Computed values

low-density non-crystalline InGaZnO4 (mass density 5.53 g/cm³), O atom (bonded to 1 In, 1 Ga and 1 Zn; 3.77 Å from the defect) at interstitial H (charge -1; as a hydroxyl; nearest metals Zn at 2.4 Å, Ga at 2.4 Å, Ga at 2.5 Å, Ga at 2.6 Å and In at 2.7 Å) by DFT (r2SCAN) (remark: such values missed their lab check; a learned potential made the glass; metals trap two of the electrons, and in HSE06 such forms are almost never as stable as charge +1; includes a lasting rearrangement of the glass) -> ¹⁷O quadrupolar coupling constant C_Q 4.99 MHz, quadrupolar asymmetry 0.68